Computed values

At the rev-vdW-DF2 level, Al(CH3)Cl(a) → AlCl(a) + CH3(a), RuAl(110), Al/Ru termination shows a breaking Al-C bond distance at the TS of 2.29 Å, a ν‡ (magnitude of the imaginary frequency, fixed slab) of 67 cm⁻¹, a net QTAIM charge on the adsorbate in the transition state of 0.62 e and a zero-point energy contribution to the forward activation barrier of -0.01 eV.